- amorphous phase of GeSe$_{2}$, reaction Se-Se + HBr → Se-Br + H-Se of one molecule with one Se-Se bond, at one 2.35 Å bond picked as typical, with the attacked Se bonded to 1 Se and 1 Ge, and the leaving Se to 1 Se and 1 Ge at an angle of 91° to the bond, in the product: r²SCAN+rVV10 (remark: a learned potential made the glass) distance between the attacked and leaving Se atoms 2.86 angstrom, Se(attacked)–Br(molecule) distance 2.44 angstrom, interatomic distance between the reacting molecule's Br and the migrating H 5.44 angstrom, r(leaving Se···transferred H) 1.48 angstrom